Formula	Symmetry	Case	Method	Remark	Result
cubic Ga$_{3}$BAs$_{4}$	P-43m	-	GFN1-xTB (tight binding)	-	Vickers hardness (empirical model) 4.830 GPa; longitudinal wave velocity of the polycrystalline aggregate 4.666 km s⁻¹; aggregate shear-wave velocity V$_{S}$ 2.495 km s⁻¹; Debye temperature from elastic constants 300.8 K
cubic strontium zirconium oxide	-	+3% biaxial strain in the (111) plane	WC	-	effective mass of electrons 0.47 m_0
hexagonal ordered Hg$_{0.5}$Zn$_{0.5}$Se	P6$_{3}$mc	-	r²SCAN	doubtful: it includes the strain energy of another functional's geometry	ΔE$_{f}$ -0.53 eV per atom
SnGeTi4O12	C2	-	GGA-PBEsol	-	ΔE$_{f}$ -2.50 eV per atom
tetragonal ordered Ge$_{0.5}$Si$_{0.5}$O$_{2}$	P-42$_{1}$m	-	rigid-ion Morse (force field)	-	mean atomic volume 8.9 A^3/atom
rhombohedral cesium lanthanum chloride (CsLaCl$_{4}$)	R-3m	at 4.5 GPa	rSCAN	-	mean atomic volume 29.5 A^3/atom
tetragonal strontium titanium zirconium oxide (Sr$_{2}$TiZrO$_{6}$)	P4/mmm	-	r²SCAN	doubtful	directional harmonic mean hole mass ⟨1/m$_{h}$*⟩⁻¹ 1.305 m_0
Ti5CoSb2	I4/mcm	+1.5% biaxial strain in the (100) plane	r²SCAN+rVV10	-	theoretical E$_{g}$ 0.00 eV
monoclinic HfO2	P21/c	-3% uniaxial strain along [001]	PET-MAD-S 1.6 (machine-learned potential)	-	E$_{strained}$ − E$_{unstrained}$ 6.721 meV/atom; uniaxial stress (+ tensile, − compressive) -5.669 GPa
BaIn2Te4	-	sheet	GGA-PBEsol	-	ionization potential 5.67 eV
tetragonal zinc tin lead oxide (ZnSnPb$_{2}$O$_{4}$)	I4mm	-	r²SCAN	doubtful: it includes the strain energy of another functional's geometry	ΔE$_{f}$ -1.32 eV per atom
ScInN2	P3m1	-	PET-MAD-S 1.6 (machine-learned potential)	-	elastic stiffness coefficient c$_{44}$ 54.28 GPa; ν$_{VRH}$ 0.341; longitudinal wave velocity of the polycrystalline aggregate 6.108 km s⁻¹; aggregate shear-wave velocity V$_{S}$ 3.002 km s⁻¹; Debye temperature from elastic constants 407.2 K
TaAsBr	-	2D sheet	GGA-PBE	doubtful	work function Φ 3.91 eV
tetragonal rhenium manganese aluminum germanide (ReMnAl$_{2}$Ge$_{2}$)	P-4m2	-	GGA-PBEsol	-	N(E) within ~0.2 eV of E$_{F}$ 0.380 states/eV per atom; spin polarization around the Fermi energy -24.34 %; largest atomic spin magnetic moment 2.525 Bohr magnetons
GdScO3	Pnma	-1% biaxial strain in the (001) plane	SevenNet-0 (machine-learned potential)	-	E$_{strained}$ − E$_{unstrained}$ 2.164 meV/atom; half-trace of the in-plane stress tensor (compression negative) -2.730 GPa
orthorhombic Cd$_{2}$Zn$_{3}$Se$_{4}$Te	Imm2	-	revPBE	-	theoretical E$_{g}$ 0.54 eV